{"formula": "Li4OBrCl", "sg": "Cmcm", "xc": "HSE06", "average distance d_avg from Cl to the 9 nearest atoms [Å]": 2.748}